Relaxed structures from a DFT study of Ni on Ga's site at the P core of the perfect 60° dislocation in GaP (F-43m)

They can include metastable forms and reference structures, such as a clean host or a free molecule. Learned potentials proposed many of the starting structures, and made any amorphous part.

The defect in the dipole's cell (Ga287NiP288, charge +1), relaxed in r2SCAN:
576
Lattice="18.2202 -18.9769 -0.8794 21.7806 18.9769 0.4988 0 0 15.4207" pbc="T T T"
P 23.841 -0.413 -0.212
P 22.111 -3.562 0.015
Ga 17.605 -2.76 0
Ga 24.329 -2.755 0.017
Ga 22.279 -5.931 0.136
P 15.448 -3.594 0.081
P 19.881 -16.209 0.17
Ga 15.514 -15.415 0.234
Ga 22.17 -15.421 0.16
P 22.309 -13.044 0.211
Ga 24.579 -12.282 0.234
Ga 17.87 -12.246 0.239
P 17.904 -9.882 0.246
P 24.623 -9.881 0.221
Ga 20.12 -9.086 0.207
P 20.06 -6.718 0.153
P 26.876 -6.64 0.202
Ga 15.626 -5.949 0.208
P 29.164 -3.287 0.183
P 10.685 -0.733 0.187
P 15.655 -13.055 0.294
Ga 26.873 -9.063 0.266
Ga 29.131 -5.749 0.262
Ga 13.523 -9.127 0.351
P 13.462 -6.796 0.35
Ga 11.19 -2.992 0.392
P 11.326 -9.902 0.47
Ga 31.628 -2.629 0.467
Ga 9.088 -6.134 0.569
P 38.948 -0.416 0.605
P 6.872 -6.789 0.675
P 9.077 -3.837 0.683
P 32.262 -0.309 0.695
Ga 34.577 0.426 0.654
Ga 4.988 -2.743 0.817
P 35.072 2.761 0.793
Ga 33.121 6.762 0.913
P 5.584 -0.427 0.985
Ga 1.252 0.417 0.952
Ga 7.918 0.36 1.011
Ga 30.908 3.806 0.956
P 30.896 6.102 1.012
P 8.513 2.672 1.117
P 28.751 2.996 1.113
Ga 28.661 9.872 1.11
P 10.885 5.802 1.236
Ga 26.496 6.8 1.19
P 13.135 9.1 1.245
P 26.457 9.125 1.206
Ga 10.919 3.36 1.27
P 24.334 5.948 1.306
Ga 13.13 6.68 1.3
P 19.875 9.085 1.331
Ga 15.392 9.889 1.31
Ga 22.09 9.889 1.301
P 15.456 12.28 1.31
P 22.148 12.25 1.326
Ga 17.729 13.043 1.346
Ga 24.362 13.069 1.282
P 15.626 2.744 1.439
Ga 24.459 3.599 1.369
P 17.696 5.925 1.371
Ga 19.914 6.72 1.361
P 17.934 15.411 1.401
P 24.541 15.426 1.353
Ga 20.226 16.222 1.397
P 22.309 2.753 1.462
Ga 17.842 3.557 1.457
P 13.875 -0.486 1.578
Ga 16.03 0.392 1.629
P 20.512 -0.418 1.696
P 27.155 -0.336 1.716
Ga 22.685 0.407 1.675
P 18.744 -3.567 1.948
Ga 20.935 -2.767 1.914
P 25.566 -3.507 1.989
Ga 14.346 -2.805 2.001
Ga 27.825 -2.652 2.04
Ga 29.075 0.865 1.969
P 16.557 -16.227 2.146
Ga 18.804 -15.406 2.107
Ga 21.199 -12.247 2.139
P 21.241 -9.873 2.137
Ga 23.482 -9.089 2.138
P 16.736 -6.734 2.137
P 23.442 -6.705 2.08
Ga 18.929 -5.929 2.074
Ga 25.679 -5.891 2.106
P 18.958 -13.04 2.158
Ga 14.602 -12.241 2.237
P 27.996 -9.903 2.213
Ga 16.807 -9.09 2.179
P 30.266 -6.605 2.22
P 14.613 -9.9 2.267
Ga 12.372 -6.056 2.3
P 12.265 -3.737 2.293
Ga 10.221 -9.165 2.415
Ga 32.559 -5.878 2.353
P 32.723 -3.491 2.4
P 10.194 -6.856 2.466
Ga 35.076 -2.747 2.453
Ga 37.897 0.405 2.541
Ga 5.833 -5.977 2.627
P 35.602 -0.414 2.564
P 5.919 -3.637 2.723
Ga 8.123 -2.978 2.652
Ga 31.375 0.689 2.666
Ga 34.109 3.639 2.741
P 34.18 5.967 2.818
P 2.242 -0.399 2.9
Ga 4.533 0.419 2.909
P 31.906 2.962 2.852
P 8.737 -0.705 2.962
P 5.027 2.758 2.981
Ga 7.367 3.494 3.035
Ga 29.802 6.828 2.962
P 29.769 9.137 3.014
Ga 27.649 3.754 3.061
P 7.469 5.886 3.06
P 27.607 6.065 3.101
Ga 9.749 6.645 3.139
Ga 25.374 9.906 3.149
P 12.176 2.645 3.241
P 14.305 5.904 3.25
Ga 23.227 6.737 3.238
P 16.52 9.089 3.246
P 23.181 9.091 3.222
Ga 12.008 9.938 3.152
P 25.406 12.247 3.194
P 25.568 2.802 3.302
Ga 14.419 3.519 3.328
P 21.036 5.925 3.293
Ga 16.546 6.709 3.286
Ga 18.761 9.875 3.259
P 18.826 12.245 3.272
Ga 21.066 13.047 3.262
P 21.267 15.41 3.321
Ga 23.515 16.241 3.293
Ga 12.65 0.303 3.398
P 18.998 2.755 3.408
Ga 21.186 3.565 3.376
P 17.187 -0.417 3.602
P 23.837 -0.413 3.646
Ga 19.365 0.402 3.591
Ga 25.972 0.478 3.597
P 15.462 -3.596 3.945
P 22.107 -3.563 3.874
Ga 17.615 -2.76 3.86
Ga 24.326 -2.755 3.874
P 19.864 -16.206 4.032
Ga 22.148 -15.408 4.031
P 20.057 -6.719 4.012
Ga 22.278 -5.934 3.994
P 29.166 -3.287 4.038
P 10.658 -0.709 4.01
Ga 15.519 -15.417 4.09
P 22.302 -13.036 4.071
Ga 24.571 -12.271 4.101
Ga 17.872 -12.248 4.097
P 17.902 -9.883 4.104
P 24.621 -9.876 4.08
Ga 20.12 -9.088 4.065
Ga 26.874 -9.065 4.123
P 26.877 -6.642 4.057
Ga 15.629 -5.949 4.066
Ga 29.132 -5.75 4.118
P 15.656 -13.055 4.153
Ga 13.525 -9.127 4.211
P 13.467 -6.798 4.216
Ga 11.173 -2.971 4.228
P 11.329 -9.905 4.317
Ga 31.632 -2.629 4.323
Ga 9.094 -6.152 4.421
P 6.874 -6.798 4.527
P 9.079 -3.86 4.532
P 38.912 -0.417 4.469
P 32.271 -0.31 4.549
Ga 34.589 0.425 4.508
P 35.076 2.761 4.649
Ga 4.97 -2.752 4.671
Ga 1.19 0.426 4.831
Ga 30.908 3.805 4.81
Ga 33.122 6.76 4.764
P 5.519 -0.43 4.855
Ga 7.848 0.318 4.864
P 30.896 6.101 4.865
P 8.489 2.638 4.97
P 28.751 2.996 4.966
Ga 26.495 6.797 5.045
Ga 28.661 9.865 4.964
Ga 10.903 3.344 5.121
P 10.879 5.79 5.089
P 13.131 9.095 5.1
P 26.456 9.122 5.06
Ga 24.356 13.062 5.137
Ga 24.459 3.597 5.224
P 17.692 5.922 5.226
P 24.333 5.946 5.162
Ga 13.126 6.673 5.154
Ga 19.911 6.717 5.216
P 19.871 9.082 5.186
Ga 15.388 9.885 5.165
Ga 22.087 9.885 5.156
P 22.142 12.247 5.181
P 15.451 12.276 5.166
Ga 17.723 13.04 5.202
P 24.528 15.42 5.21
P 15.619 2.741 5.294
P 22.308 2.752 5.318
Ga 17.837 3.553 5.312
P 17.923 15.409 5.258
Ga 20.21 16.218 5.258
P 13.844 -0.491 5.418
Ga 16.004 0.386 5.48
Ga 22.681 0.406 5.537
P 20.507 -0.418 5.563
P 27.156 -0.337 5.57
P 18.74 -3.564 5.814
P 25.566 -3.509 5.844
Ga 14.336 -2.8 5.85
Ga 20.933 -2.766 5.774
Ga 29.078 0.863 5.815
P 23.443 -6.71 5.939
Ga 18.925 -5.927 5.933
Ga 27.825 -2.653 5.894
P 16.556 -16.229 6.007
Ga 18.802 -15.406 5.975
P 18.958 -13.04 6.019
Ga 21.2 -12.248 6.006
P 21.242 -9.875 5.996
Ga 16.804 -9.086 6.038
Ga 23.484 -9.095 6.003
P 16.731 -6.729 6.001
Ga 25.679 -5.894 5.962
Ga 14.6 -12.237 6.096
P 14.608 -9.893 6.131
P 27.995 -9.91 6.069
P 30.265 -6.609 6.075
P 12.248 -3.716 6.141
Ga 12.365 -6.04 6.155
Ga 32.557 -5.88 6.21
Ga 10.226 -9.183 6.266
P 10.202 -6.879 6.312
P 32.721 -3.492 6.258
Ga 35.074 -2.748 6.315
P 35.598 -0.414 6.429
Ga 37.892 0.404 6.417
Ga 5.831 -5.988 6.476
Ga 8.118 -2.995 6.491
Ga 31.376 0.689 6.517
P 5.914 -3.648 6.568
Ga 34.109 3.642 6.596
P 31.906 2.963 6.707
P 34.178 5.971 6.675
P 8.722 -0.722 6.801
P 2.204 -0.4 6.76
Ga 4.477 0.42 6.769
P 5.01 2.752 6.84
Ga 29.802 6.823 6.816
Ga 7.354 3.481 6.891
Ga 27.65 3.751 6.916
P 7.466 5.874 6.916
P 29.77 9.131 6.868
P 27.607 6.062 6.955
Ga 9.746 6.636 6.996
Ga 12.006 9.933 7.008
Ga 25.372 9.901 7.003
P 25.403 12.242 7.047
P 12.164 2.63 7.09
P 14.299 5.898 7.105
P 21.032 5.921 7.148
Ga 16.54 6.704 7.141
Ga 23.224 6.734 7.093
P 16.516 9.085 7.101
P 23.178 9.087 7.076
Ga 18.757 9.871 7.114
P 18.821 12.242 7.127
Ga 21.061 13.043 7.118
Ga 12.605 0.276 7.242
P 25.568 2.801 7.157
Ga 14.404 3.512 7.18
Ga 21.181 3.56 7.231
P 21.258 15.407 7.178
Ga 23.502 16.237 7.151
P 18.991 2.752 7.264
P 17.148 -0.416 7.468
P 23.841 -0.414 7.501
Ga 19.338 0.398 7.453
Ga 25.975 0.478 7.452
P 22.11 -3.562 7.728
Ga 17.595 -2.757 7.72
Ga 24.329 -2.756 7.729
Ga 22.278 -5.932 7.849
P 15.435 -3.581 7.812
P 19.871 -16.209 7.898
Ga 15.515 -15.416 7.947
Ga 22.159 -15.422 7.908
P 22.307 -13.047 7.935
P 24.625 -9.896 7.942
Ga 20.12 -9.087 7.92
P 20.059 -6.718 7.866
P 26.876 -6.647 7.912
Ga 15.616 -5.937 7.928
P 29.164 -3.29 7.893
P 10.612 -0.677 7.932
P 15.655 -13.056 8.007
Ga 24.582 -12.303 7.974
Ga 17.87 -12.246 7.953
P 17.902 -9.882 7.959
Ga 26.873 -9.072 7.98
Ga 29.13 -5.753 7.973
Ga 13.516 -9.108 8.072
P 13.448 -6.771 8.084
Ga 11.164 -2.938 8.08
P 11.325 -9.899 8.181
Ga 31.629 -2.63 8.178
Ga 9.1 -6.187 8.26
P 9.097 -3.903 8.349
P 38.926 -0.417 8.34
P 6.873 -6.808 8.377
P 32.263 -0.31 8.405
Ga 34.579 0.427 8.366
Ga 4.964 -2.766 8.514
P 35.072 2.761 8.505
Ga 7.762 0.333 8.645
Ga 33.122 6.764 8.624
P 5.477 -0.438 8.696
Ga 1.216 0.421 8.721
Ga 30.909 3.807 8.665
P 30.896 6.103 8.722
P 8.476 2.62 8.828
P 28.752 2.997 8.822
Ga 28.66 9.856 8.816
P 10.874 5.781 8.947
Ga 26.494 6.793 8.899
P 26.454 9.116 8.914
Ga 10.893 3.329 8.97
P 24.331 5.944 9.017
Ga 13.121 6.667 9.01
P 13.13 9.091 8.956
P 19.869 9.079 9.041
Ga 15.387 9.882 9.021
Ga 22.085 9.882 9.011
P 22.139 12.244 9.035
P 15.452 12.275 9.022
Ga 24.353 13.059 8.989
P 15.605 2.739 9.15
Ga 24.458 3.595 9.079
P 17.688 5.917 9.081
Ga 19.907 6.713 9.071
Ga 17.725 13.04 9.06
P 17.928 15.408 9.118
P 24.521 15.416 9.063
Ga 20.217 16.218 9.123
P 22.307 2.75 9.172
Ga 17.828 3.547 9.167
P 13.757 -0.478 9.322
P 20.507 -0.42 9.411
P 27.157 -0.337 9.424
Ga 15.951 0.383 9.354
Ga 22.681 0.405 9.388
Ga 20.932 -2.767 9.626
P 18.74 -3.566 9.663
P 25.568 -3.509 9.698
Ga 14.307 -2.783 9.725
Ga 27.825 -2.653 9.749
Ga 29.076 0.865 9.676
Ga 18.8 -15.404 9.832
P 21.242 -9.873 9.849
P 16.732 -6.73 9.85
P 23.444 -6.708 9.79
Ga 18.926 -5.928 9.786
Ga 25.68 -5.893 9.815
P 16.553 -16.228 9.862
P 18.957 -13.039 9.873
Ga 14.6 -12.239 9.947
Ga 21.198 -12.246 9.86
P 27.996 -9.913 9.925
Ga 16.804 -9.087 9.89
Ga 23.484 -9.092 9.852
P 30.265 -6.609 9.93
P 14.61 -9.897 9.977
Ga 12.339 -6.006 10.027
P 12.202 -3.665 10.03
Ga 10.222 -9.171 10.131
Ga 32.557 -5.879 10.065
P 32.72 -3.492 10.113
P 10.184 -6.862 10.185
Ga 35.072 -2.747 10.17
Ga 5.821 -6.011 10.326
Ga 8.106 -3.115 10.302
P 35.594 -0.413 10.284
Ga 37.886 0.405 10.273
P 5.895 -3.678 10.411
Ga 31.373 0.69 10.375
P 8.652 -0.842 10.517
Ga 34.107 3.642 10.452
P 34.177 5.971 10.531
P 2.271 -0.404 10.639
P 31.904 2.963 10.563
Ga 4.593 0.387 10.697
P 5.038 2.735 10.711
Ga 29.802 6.827 10.673
P 29.767 9.136 10.727
Ga 7.402 3.395 10.816
Ga 27.65 3.753 10.771
P 7.483 5.826 10.791
P 27.607 6.064 10.811
Ga 9.747 6.63 10.859
Ga 23.223 6.731 10.948
P 23.175 9.084 10.931
Ga 12.006 9.932 10.863
Ga 25.368 9.892 10.857
P 25.395 12.231 10.899
P 12.142 2.671 10.972
P 25.568 2.802 11.012
Ga 14.404 3.516 11.04
P 14.299 5.901 10.962
P 21.031 5.92 11.003
Ga 16.541 6.705 10.996
P 16.518 9.086 10.957
Ga 18.76 9.873 10.97
P 18.827 12.243 10.984
Ga 21.069 13.046 10.976
P 21.276 15.409 11.039
Ga 23.526 16.242 11.02
P 18.991 2.752 11.117
Ga 21.181 3.56 11.085
Ga 12.535 0.342 11.179
P 17.16 -0.42 11.306
Ga 19.346 0.399 11.299
Ga 25.975 0.478 11.305
P 23.841 -0.413 11.353
P 22.11 -3.563 11.581
Ga 17.601 -2.761 11.569
Ga 24.329 -2.756 11.583
P 19.872 -16.208 11.748
P 20.059 -6.718 11.719
Ga 22.279 -5.932 11.701
P 15.443 -3.59 11.653
P 29.165 -3.288 11.748
P 10.383 -0.662 11.728
Ga 15.514 -15.415 11.802
Ga 22.162 -15.415 11.751
P 22.308 -13.041 11.784
Ga 24.583 -12.285 11.81
Ga 17.869 -12.245 11.806
P 17.903 -9.882 11.812
P 24.624 -9.884 11.788
Ga 20.12 -9.086 11.773
Ga 26.874 -9.067 11.831
P 26.877 -6.643 11.766
Ga 15.621 -5.945 11.777
Ga 29.131 -5.751 11.828
P 15.654 -13.055 11.86
Ga 13.519 -9.122 11.916
P 13.456 -6.789 11.917
P 11.324 -9.9 12.037
Ga 11.087 -2.942 11.992
Ga 31.628 -2.629 12.033
Ga 9.082 -6.167 12.141
P 6.862 -6.801 12.241
P 38.927 -0.416 12.189
Ga 34.578 0.427 12.222
P 9.026 -3.873 12.259
P 32.262 -0.309 12.261
Ga 5.049 -2.693 12.366
P 35.071 2.761 12.36
P 5.872 -0.432 12.503
Ni 8.294 0.114 12.48
Ga 30.908 3.807 12.521
Ga 33.12 6.763 12.479
Ga 1.218 0.418 12.561
P 30.895 6.103 12.578
P 8.559 2.459 12.722
P 28.75 2.998 12.678
Ga 28.657 9.862 12.677
P 10.886 5.801 12.809
Ga 26.494 6.795 12.756
P 13.135 9.099 12.811
P 26.453 9.119 12.771
Ga 24.376 13.077 12.845
Ga 10.844 3.356 12.851
Ga 24.459 3.596 12.934
P 17.692 5.921 12.936
P 24.332 5.945 12.872
Ga 13.127 6.677 12.869
Ga 19.911 6.717 12.927
P 19.875 9.084 12.896
Ga 15.391 9.888 12.876
Ga 22.092 9.89 12.867
P 15.455 12.279 12.877
P 22.157 12.254 12.891
Ga 17.728 13.042 12.914
P 24.588 15.436 12.914
P 15.613 2.741 13.003
P 22.308 2.751 13.026
Ga 17.834 3.551 13.022
P 17.93 15.41 12.971
Ga 20.219 16.22 12.974
P 13.795 -0.486 13.144
Ga 15.979 0.384 13.183
Ga 22.685 0.406 13.24
P 20.512 -0.419 13.26
P 27.156 -0.337 13.279
P 18.742 -3.567 13.515
Ga 20.934 -2.767 13.479
Ga 29.075 0.865 13.529
P 23.444 -6.706 13.644
Ga 18.928 -5.929 13.638
P 25.567 -3.508 13.553
Ga 14.32 -2.801 13.561
Ga 27.825 -2.652 13.604
P 16.554 -16.227 13.715
Ga 18.801 -15.403 13.679
P 18.957 -13.038 13.726
Ga 21.199 -12.245 13.708
P 21.242 -9.872 13.703
Ga 16.805 -9.09 13.744
Ga 23.484 -9.09 13.704
P 16.735 -6.733 13.701
Ga 25.68 -5.892 13.67
Ga 14.6 -12.24 13.801
P 14.611 -9.898 13.829
P 27.998 -9.899 13.78
P 30.267 -6.604 13.786
P 12.234 -3.723 13.848
Ga 12.355 -6.05 13.859
Ga 32.559 -5.877 13.919
Ga 10.22 -9.172 13.987
P 10.187 -6.864 14.043
P 32.721 -3.49 13.967
Ga 35.074 -2.746 14.023
P 35.595 -0.413 14.137
Ga 37.888 0.406 14.122
Ga 5.838 -5.964 14.192
Ga 8.131 -2.927 14.219
Ga 31.372 0.69 14.23
P 5.933 -3.62 14.288
Ga 34.107 3.642 14.307
P 2.327 -0.404 14.44
Ga 4.686 0.392 14.399
P 31.904 2.963 14.418
P 34.177 5.97 14.386
P 8.828 -0.644 14.494
P 5.064 2.747 14.536
Ga 7.417 3.456 14.548
Ga 29.801 6.827 14.529
Ga 27.65 3.753 14.628
P 7.483 5.865 14.618
P 29.767 9.135 14.583
P 27.606 6.064 14.667
Ga 9.749 6.651 14.704
Ga 12.009 9.94 14.718
Ga 25.376 9.909 14.715
P 12.175 2.653 14.808
P 14.307 5.906 14.817
Ga 23.227 6.738 14.803
P 16.522 9.091 14.811
P 23.183 9.093 14.787
Ga 18.763 9.877 14.824
P 18.832 12.247 14.837
P 25.412 12.252 14.76
Ga 21.074 13.05 14.826
Ga 23.544 16.248 14.846
P 25.568 2.802 14.867
Ga 14.415 3.521 14.896
Ga 21.185 3.564 14.94
P 21.036 5.925 14.858
Ga 16.547 6.71 14.852
P 21.288 15.412 14.883
Ga 12.664 0.322 15.026
P 18.996 2.754 14.972
Ga 19.355 0.4 15.148
P 17.171 -0.417 15.152
Ga 25.975 0.479 15.161
